With binary-encounter-Bethe (BEB) theory on Hartree-Fock orbitals with an ωB97M-V threshold, we obtain for gaseous GeCl3(OtBu) (name: (tert-butoxy)trichlorogermane) (remark: this method missed its lab check) a peak total electron-impact ionization cross section of 22.6 Å². With binary-encounter-Bethe (BEB) theory on Hartree-Fock orbitals with an ωB97M-V threshold, we obtain for gaseous AlMe3(C2H4) (name: (ethylene)trimethylaluminium) (remark: this method missed its lab check) a peak total electron-impact ionization cross section of 17.7 Å². With binary-encounter-Bethe (BEB) theory on Hartree-Fock orbitals with an ωB97M-V threshold, we obtain for gaseous B(OEt) (name: ethoxoboron) (remark: this method missed its lab check) a peak total electron-impact ionization cross section of 8.27 Å². With binary-encounter-Bethe (BEB) theory on G0W0 levels//ωB97X-D3(BJ), we obtain for gaseous OsO2F (name: fluorodioxoosmium) (remark: not checked against measurements) a peak total electron-impact ionization cross section of 8.85 Å² and an electron energy at the peak of the ionization cross section of 96 eV. With binary-encounter-Bethe (BEB) theory on G0W0 levels//ωB97X-D3(BJ), we obtain for gaseous NbF5(SMe2) (name: (dimethyl sulfide)pentafluoroniobium) (remark: not checked against measurements) a peak total electron-impact ionization cross section of 18.9 Å² and an electron energy at the peak of the ionization cross section of 95 eV. Calculations on gaseous Ru(PhEt)(C4H6) (name: (butadiene)(ethylbenzene)ruthenium) with binary-encounter-Bethe (BEB) theory on G0W0 levels//ωB97X-D3(BJ) (remark: not checked against measurements) yield a peak total electron-impact ionization cross section of 39.7 Å² and an electron energy at the peak of the ionization cross section of 70 eV. Calculations on gaseous Sn(hmds)(OH) (name: (bis(trimethylsilyl)amido)(hydroxo)tin) with binary-encounter-Bethe (BEB) theory on Hartree-Fock orbitals with an ωB97M-V threshold (remark: this method missed its lab check) yield a peak total electron-impact ionization cross section of 31.0 Å². Calculations on gaseous LaCp2(SH) (name: bis(cyclopentadienyl)(sulfanyl)lanthanum) with binary-encounter-Bethe (BEB) theory on Hartree-Fock orbitals with an ωB97M-V threshold (remark: not checked against measurements) yield a peak total electron-impact ionization cross section of 30.8 Å² and an electron energy at the peak of the ionization cross section of 70 eV. With binary-encounter-Bethe (BEB) theory on G0W0 levels//ωB97X-D3(BJ), we obtain for gaseous PO2H (name: hydridodioxophosphorus) (remark: this method missed its lab check) a peak total electron-impact ionization cross section of 6.01 Å². Calculations on gaseous BCl2(NMe2) (name: dichloro(dimethylamino)borane) with binary-encounter-Bethe (BEB) theory on G0W0 levels//ωB97X-D3(BJ) (remark: this method missed its lab check) yield a peak total electron-impact ionization cross section of 16.6 Å². Calculations on gaseous HfClBr (name: bromochlorohafnium) with binary-encounter-Bethe (BEB) theory on G0W0 levels//ωB97X-D3(BJ) (remark: not checked against measurements; spin-contaminated) yield a peak total electron-impact ionization cross section of 13.0 Å² and an electron energy at the peak of the ionization cross section of 60 eV. Calculations on gaseous SeH(OEt) (name: ethoxohydridoselenium) with binary-encounter-Bethe (BEB) theory on Hartree-Fock orbitals with an ωB97M-V threshold (remark: this method missed its lab check) yield a peak total electron-impact ionization cross section of 11.0 Å². Calculations on gaseous TiCl3(OAc) (name: (acetato)trichlorotitanium) with binary-encounter-Bethe (BEB) theory on G0W0 levels//ωB97X-D3(BJ) (remark: not checked against measurements) yield a peak total electron-impact ionization cross section of 20.8 Å² and an electron energy at the peak of the ionization cross section of 78 eV. Calculations on gaseous PtOCl (name: chlorooxoplatinum) with binary-encounter-Bethe (BEB) theory on G0W0 levels//ωB97X-D3(BJ) (remark: not checked against measurements; a ground state's spin is unsure; spin-contaminated) yield a peak total electron-impact ionization cross section of 10.5 Å² and an electron energy at the peak of the ionization cross section of 80 eV. With binary-encounter-Bethe (BEB) theory on G0W0 levels//ωB97X-D3(BJ), we obtain for gaseous AlH2Et (name: ethyldihydridoaluminium) (remark: this method missed its lab check) a peak total electron-impact ionization cross section of 10.3 Å². Calculations on gaseous AsOCl2 (name: dichlorooxoarsenic) with binary-encounter-Bethe (BEB) theory on G0W0 levels//ωB97X-D3(BJ) (remark: this method missed its lab check) yield a peak total electron-impact ionization cross section of 11.4 Å². With binary-encounter-Bethe (BEB) theory on G0W0 levels//ωB97X-D3(BJ), we obtain for gaseous GaMe(OAc) (name: (acetato)(methyl)gallium) (remark: this method missed its lab check) a peak total electron-impact ionization cross section of 14.2 Å². With binary-encounter-Bethe (BEB) theory on G0W0 levels//ωB97X-D3(BJ), we obtain for gaseous OH (name: hydroxyl radical) (remark: this method missed its lab check) a peak total electron-impact ionization cross section of 1.99 Å². With binary-encounter-Bethe (BEB) theory on G0W0 levels//ωB97X-D3(BJ), we obtain for gaseous Ta(SiCl3)Cl4 (name: tetrachloro(trichlorosilyl)tantalum) (remark: not checked against measurements) a peak total electron-impact ionization cross section of 30.8 Å² and an electron energy at the peak of the ionization cross section of 68 eV. With binary-encounter-Bethe (BEB) theory on Hartree-Fock orbitals with an ωB97M-V threshold, we obtain for gaseous ZnEtBr (name: bromo(ethyl)zinc) (remark: this method missed its lab check) a peak total electron-impact ionization cross section of 12.2 Å². Calculations on gaseous GeEt4 (name: tetraethylgermane) with binary-encounter-Bethe (BEB) theory on G0W0 levels//ωB97X-D3(BJ) (remark: this method missed its lab check) yield a peak total electron-impact ionization cross section of 28.7 Å². Calculations on gaseous BCl2(NSi2H6) (name: dichloro(disilylamino)borane) with binary-encounter-Bethe (BEB) theory on G0W0 levels//ωB97X-D3(BJ) (remark: this method missed its lab check) yield a peak total electron-impact ionization cross section of 18.7 Å². With binary-encounter-Bethe (BEB) theory on Hartree-Fock orbitals with an ωB97M-V threshold, we obtain for gaseous GeH3(iBu) (name: isobutylgermane) (remark: this method missed its lab check) a peak total electron-impact ionization cross section of 15.1 Å². Calculations on gaseous GeCl(OH)2 (name: chlorodihydroxogermanium) with binary-encounter-Bethe (BEB) theory on G0W0 levels//ωB97X-D3(BJ) (remark: this method missed its lab check) yield a peak total electron-impact ionization cross section of 10.4 Å².